Simulation summary

| Crystal | Symmetry | Case | Method | Remark | Isotropic ⁹¹Zr hyperfine coupling a [MHz] |
|---|---|---|---|---|---|
| monoclinic ZrO2 | P21/c | Pd on Zr's site, charge -3, spin 1/2, about C1 symmetry, nucleus: Zr with 7 O at 2.06 to 2.32 Å, 2.93 Å from the atom with the most spin | HSE06 | hardly checked against measurements for such a metal; the isotropic part is numerically unsure by about 3 MHz; the isotropic part lacks core polarization | 2.44 |
| HfZrO4 | #7 | substitutional Mn impurity at the Hf site, polar orthorhombic phase, Hf and Zr in alternate (001) planes, charge -1, spin 2, about C1 symmetry, nucleus: Zr with 7 O at 2.04 to 2.25 Å, 3.37 Å from the atom with the most spin | PBEsol on HSE06 geometries | hardly checked against measurements for such a metal; the isotropic part is numerically unsure by about 3 MHz; the isotropic part lacks core polarization | -2.22 |